r²SCAN predicts that indium replacing hafnium adjacent to a hydrogen interstitial defect (In_Hf–H_i) in monoclinic hafnium oxide (in its lowest form at each charge) (remark: not checked against measurements) has a lowest principal value of the force dipole tensor at defect charge q = 0 (positive when it dilates the crystal) of 2.5 eV, a middle principal value of the elastic dipole tensor Pij at q = 0 (positive = expands the crystal) of 5.3 eV and a largest principal value of the elastic dipole tensor in charge state 0 (positive for lattice expansion) of 8.7 eV.